Simulation summary

Task: estimate the r2SCAN+rVV10 result for a PbSe(100)/B4C(010) junction.
Answer: work of separation per unit area 2.08 J/m2 and interface dipole Δ -0.53 eV

Q: What does DFT-r2SCAN give for trigonal Ag2GaAlO4 (space group P-3m1, #164)?
A: The mean linear expansion coefficient α at 100 K is 3.3 10⁻⁶/K, the mean linear expansion coefficient α at 200 K is 6.4 10⁻⁶/K, the mean linear expansion coefficient α at room temperature is 8.1 10⁻⁶/K, the mean linear expansion coefficient α at 400 K is 9.0 10⁻⁶/K, the mean linear expansion coefficient α at 500 K is 9.5 10⁻⁶/K and the mean linear expansion coefficient α at 700 K is 10.0 10⁻⁶/K.

Task: estimate the DFT-r2SCAN result for Ba2PbB6O12 (space group R-3c) (at 300 K).
Answer: lattice thermal conductivity κL in the a direction 1.4 W m⁻¹ K⁻¹, b-axis lattice thermal conductivity 1.4 W m⁻¹ K⁻¹ and c-axis phonon thermal conductivity kph 1.2 W m⁻¹ K⁻¹

Task: estimate the DFT-r2SCAN result for the 193Ir Mössbauer parameters of monoclinic RhIrAl4 (space group C2/m, #12).
Answer: quadrupole splitting ΔEQ of Ir -2.92 mm/s, Vzz(Ir) -18.6 ×10²¹ V/m² and EFG asymmetry (Ir) 0.32

Q: What does DFT-r2SCAN give for a neutral Pt vacancy in ScPdPtGa (space group F-43m) (Pt-rich) (remark: ends as Pd on Pt's site beside a vacancy of Pd)?
A: The variation of the total magnetic moment is 0.0 μB.

Q: What does r2SCAN with HSE06 band edges give for a La atom occupying a Ba lattice site (La_{Ba}) in hexagonal barium aluminum borate difluoride (BaAl(BO3)F2) (space group P-62c, #190) (remark: further charges may be stable)?
A: The zero-phonon line for hole capture in charge state -1 is 7.07 eV, the lattice reorganization energy λ (h⁺ capture, initial q = -1) is 1.70 eV, the mean phonon energy of the q → q + 1 hole-capture transition with q = -1 is 83 meV, the classical activation energy for non-radiative capture of a hole by the defect with charge -1 is 4.26 eV, the photoluminescence peak energy for radiative recombination of a valence-band hole with the defect in charge state -1 is 5.38 eV and the emission FWHM at room temperature for hole capture in charge state -1 is 0.92 eV.

Task: estimate the r2SCAN + spin-orbit coupling result for monoclinic MnCo4Zn (space group C2/m, #12).
Answer: m_orb(Mn) for M ∥ b 0.017 μB and Mn orbital moment for magnetization along [0.11 0 1] 0.018 μB

Q: What does DFT-r2SCAN give for the 197Au Mössbauer parameters of rhombohedral Sc4RhPd2Au (space group R-3m, #166)?
A: The quadrupole splitting ΔEQ of Au is -0.04 mm/s, the Vzz(Au) is -0.39 ×10²¹ V/m² and the EFG asymmetry (Au) is 0.00.

Task: estimate the r2SCAN with HSE06 band edges result for a C atom occupying an O lattice site (C_{O}) in diboron trioxide-II (Wyckoff site 8b, x = 0.21, y = 0.13, z = 0.35, growth conditions minimizing the defect formation energy) (remark: further charges may be stable).
Answer: energy of formation for net charge +3 with the electron chemical potential at the VBM -0.41 eV

Q: What does DFT-r2SCAN give for rhombohedral Y2FeAl3 (space group R-3m, #166)?
A: The resistivity–mean free path product along the worst axis is 16.1 ×10⁻¹⁶ Ω m² and the spin polarisation of the current is 39 %.

Q: What does r2SCAN with HSE06 band edges give for the Cu interstitial (Cu_{i}) in witherite (barium carbonate) (optimal growth conditions for forming the defect) (remark: further charges may be stable)?
A: The defect formation energy E^f for a mid-gap Fermi level is 2.41 eV.

Task: estimate the DFT-r2SCAN result for the 197Au Mössbauer parameters of hexagonal Cu6AuSi (space group P-6m2, #187).
Answer: quadrupole splitting ΔEQ of Au -0.02 mm/s, Vzz(Au) -0.156 ×10²¹ V/m² and EFG asymmetry (Au) 0.00

Task: estimate the DFT-r2SCAN result for MoY on a-SiO2 (remark: a learned potential made the glass; the effective work function missed its lab check).
Answer: rigid work of separation 2.523 J/m2

Task: estimate the DFT-r2SCAN result for the 197Au Mössbauer spectrum of Sr2CuAuAl4 (space group Amm2).
Answer: quadrupole splitting ΔEQ of Au 1.61 mm/s, Vzz(Au) 13.2 ×10²¹ V/m² and EFG asymmetry (Au) 1

Q: What does r2SCAN with HSE06 band edges give for an O vacancy (V_{O}) in NiAs-type baria (space group P63/mmc, #194) (remark: further charges may be stable)?
A: The photoluminescence peak energy for radiative recombination of a valence-band hole with the defect in charge state +1 is 1.69 eV.

Q: What does HSE06 + spin-orbit coupling give for CdIn4P4Se (space group R3m)?
A: The undoped electrical conductivity over relaxation time along the a axis at 600 K is 2.2e-05 ×10¹⁸ per Ω m s and the σcc/τ at zero doping and T = 600 K is 1.9e-05 ×10¹⁸ per Ω m s.

Q: What does r2SCAN + spin-orbit coupling give for trigonal K3V3O8 (space group P-3m1, #164)?
A: The magnetic anisotropy constant K is -0.089 MJ/m³ and the E_MCA is -0.11 meV per magnetic atom.

Q: What does DFT-r2SCAN give for cubic Sc3Ga5O12 (space group Ia-3d, #230) (for T = 300 K)?
A: The ω at 50% κph accumulation (100 nm grains) is 59 1/cm and the ω at 90% κph accumulation (100 nm grains) is 231 1/cm.

Task: estimate the DFT-r2SCAN result for rhombohedral AgNiF2 (space group R-3m, #166).
Answer: ΘCW 56 K

Q: What does DFT-r2SCAN give for orthorhombic Sc5Hf5Sn6 (space group Amm2, #38)?
A: The E(best non-AM order) − E(best AM order) is 0.6 meV per magnetic atom.

Q: What does DFT-r2SCAN give for an Ag atom occupying a Si site (Ag_{Si}) in a-SiNO (atomic ratio Si:N:O = 40:40:20) (Δμ_Ag = 0 (fcc Ag), Δμ_Si = 0 (elemental Si), EF − E_VBM = 0, site average) (remark: the same calculation in HSE06 failed its lab check in oxides; a learned potential made the glass)?
A: The defect formation energy (q = -1) is 9.38 eV and the defect formation energy (q = -2) is 11.35 eV.

As measured, the interface of Ge with Si has a conduction band offset of 0.16 eV (in size, average, amorphous or crystalline overlayers on (111), photoemission). As measured, the interface of Si with Ge has a valence band offset of 0.4 eV (Ge's edge is the higher, (111) face, thin Si overlayer on (111) Ge, probably not pseudomorphic, photoemission spectroscopy).
Task: estimate the r2SCAN+rVV10 with HSE06 band edges result for a film of Si(111) on Ge(111).
Answer: VBO (Si − Ge) -0.96 eV and CBO (Si − Ge) -0.52 eV

Task: estimate the DFT-r2SCAN result for orthorhombic Nb3IrN (space group Cmcm, #63).
Answer: Vzz(Ir) 28.4 ×10²¹ V/m², EFG asymmetry (Ir) 0.62, Ir quadrupolar coupling constant CQ (absolute value) 560 MHz and highest Ir NQR frequency 297 MHz

Task: estimate the DFT-r2SCAN result for orthorhombic SrAu2In4 (space group Cmmm, #65).
Answer: Vzz(Au) -20.2 ×10²¹ V/m² and EFG asymmetry (Au) 0.04